Simulation summary

formula  space group  case  theory  remark  isotropic ²⁷Al HFCC [MHz]  ²⁷Al anisotropic hyperfine constant b (A∥ = a + 2b) [MHz]
wurtzite AlN  -  As at the Al position (As_Al), charge +1, spin 1/2, about Cs symmetry, nucleus: Al with 4 N at 1.88 to 1.90 Å, 8.01 Å from the atom with the most spin, mean of 2 alike  hybrid DFT (HSE06)  this charge is never the stable one; rough, as it's sensitive to the k-mesh; the isotropic part lacks core polarization  5.80  0.28
α-Al2O3  R-3c  La-O pair (La_Al–O_i), charge +1, spin 1/2, about C1 symmetry, nucleus: Al with 6 O at 1.77 to 1.96 Å, 1.78 Å from the atom with the most spin  hybrid DFT (HSE06)  the isotropic part lacks core polarization  -15.7  1.58